Simulation summary

AgBiCu2I6 (C2) by r2SCAN+rVV10 -> crystallographic density D<sub>x</sub> 6.00 g/cc, signed distance to the hull of all other phases (positive above) 36 meV per atom, cohesion energy 2.57 eV/atom
trigonal BiTeBr (P3m1) by r2SCAN+rVV10 -> crystallographic density D<sub>x</sub> 6.57 g/cc, signed distance to the hull of all other phases (positive above) -38 meV per atom, cohesion energy 2.73 eV/atom; vs experimental value: density 6.65 g/cm³
K2AuCrF6 (I4/mmm) by r2SCAN+U -> maximum local magnetic moment 2.40 Bohr magnetons, magnetic polarization J 0.00 T, energy of the lowest non-ferromagnetic order relative to the ferromagnetic state -2 meV per magnetic atom
orthorhombic KIF<sub>5</sub>(HF<sub>2</sub>) (Amm2) by G₀W₀@r2SCAN (with r2SCAN's spin-orbit coupling added) -> calculated E<sub>g</sub>^dir (G0W0+SOC) 8.50 eV, calculated difference between the direct and fundamental band gaps (G0W0+SOC) 0.38 eV